- BaCu4Pt2 (I4/mmm): HSE06 volume 17 Å³/atom
- CaPtCuSi2 (I-4m2): optB88-vdW+SOC density of states within about 0.2 eV of the Fermi level 0.450 states/eV per atom
- CaLuSe2 (R-3m): BEEF-vdW density of states within about 0.2 eV of the Fermi level 0.373 states/eV per atom, mean Fermi velocity 6.177 10⁵ m/s, Drude plasma energy (mean over directions) 4.381 eV, Drude plasma energy (in the basal plane) 4.710 eV, Drude plasma energy (along c) 3.636 eV, resistivity times mean free path, ρλ (mean over directions) 18.42 10⁻¹⁶ Ω m²
- Ga3InSTe3 (P3m1), +1% biaxial strain in the (0001) plane: PET-OMAD-S+D3(BJ) (machine-learned potential) volume 28 Å³/atom
- AgF6Fr2Ga (Fm-3m): DD-PBE0 theoretical band gap 7.0 eV
- RhInSn (Ima2): HSE06 volume 20 Å³/atom
- AlBr4Cl2Lu (C2): HSE06+D3 highest zone-centre vibration of the computed cell 349.5 cm⁻¹, energy of mixing from LuAlCl6 and LuAlBr6 in the C2 structure 1.285 meV/atom
- In3S3Sb (Cm): AM05 energy of formation -0.4 eV/atom
- MoSi2 (P4/mmm), on the lattice of MoAl2: MS-B86bl (remark: doubtful) mean Fermi velocity 6.954 10⁵ m/s
- B2GaInSb4 (Amm2): r²SCAN lowest optical phonon at the zone centre (negative if imaginary) 30.41 cm⁻¹
- HfO8Sn2Zr (C2): optB86b-vdW hole mass (harmonic mean over directions) 2.146 m_e
- Ga4PAs2Sb (Pmm2): rev-vdW-DF2 (remark: doubtful: the gap is so narrow that the bands may be crossed or inverted) theoretical band gap 0.1 eV
- Ga2NP (R3m), -1.5% biaxial strain in the (0001) plane: HISS volume 15 Å³/atom
- AlGaSi2O6 (P31m): rMS-RPBEl hole mass (harmonic mean over directions) 0.699 m_e, energy of mixing from GaSiO3 and AlSiO3 in the P-31m structure -19.42 meV/atom
- Ag2BaGeSSe3 (P1), -1% uniaxial strain along [100]: r²SCAN theoretical band gap 0.7 eV
- BaO8SSeSr (P3m1): r²SCAN+D3(BJ)-ATM (remark: doubtful: the cell and its end members may not have kept one structure) energy of mixing from BaSrS2O8 and BaSrSe2O8 in the P-3m1 structure 5.168 meV/atom
- HfN4NbTi2 (P3m1): r²SCAN energy of formation -1.7 eV/atom
- Co3NiSc6Zn2 (I4mm): r²SCAN (remark: doubtful) transverse speed of sound in a polycrystal 3.202 km/s, elastic Debye temperature 414.9 K
- Co2Ni2Ru (R-3m), +1.6% biaxial strain in the (0001) plane: PBEsol density of states within about 0.2 eV of the Fermi level 1.250 states/eV per atom, spin polarisation near the Fermi level -36.19 %, largest spin moment on one atom 1.733 μB, energy relative to the unstrained cell 9.048 meV/atom, mean in-plane stress, positive in tension 7.776 GPa
- Hg4SeTe3 (R3m): PET-OMAD-S (machine-learned potential) volume 33 Å³/atom
- O4PbSr3 (Amm2): mBJ hole mass (harmonic mean over directions) 0.350 m_e
- Ag2Cs2S4Ti (C222): HSE12s+SOC (remark: without LO-TO splitting) top optical phonon 425 cm-1
- HfTiZn (P4/nmm): HISS+SOC theoretical band gap 0.0 eV
- Mg5SeTe4 (I-4m2): TASK mean electron mass 0.43 m_e
- InRbS4Y2 (P-6m2): PBEsol static permittivity 17
- As3Ba2Bi2Sb (P1): r²SCAN highest zone-centre vibration of the computed cell 224.1 cm⁻¹, energy of mixing from BaAs2Bi and BaSb2Bi in the C2/m structure 4.017 meV/atom
- GePbPt10 (P-1): r²SCAN density 19.20 g/cm³, mean distance to the nearest neighbour 2.644 Å, lattice constant a 4.779 Å, lattice constant b 5.461 Å, lattice constant c 7.709 Å, mean distance from the Pb site to its 8 nearest neighbours 2.842 Å
- AlScZn2 (P4/mmm): LDA lowest optical phonon at the zone centre (negative if imaginary) 113.8 cm⁻¹
- CCr2Ga2Y (P4/mmm): r²SCAN net moment 0.6 μB/atom
- NiSi2Ti2 (P4/mbm): r²SCAN-L volume 14 Å³/atom
- Al2Co2Ti (I4/mmm), at 2 GPa: optB86b-vdW theoretical band gap 0.0 eV
- Ni5O16V4Zn (C2/m): HSE06 density 4.856 g/cm³, mean distance to the nearest neighbour 1.779 Å, lattice constant a 11.38 Å, lattice constant b 5.972 Å, lattice constant c 8.236 Å, β of the conventional cell 90.00 °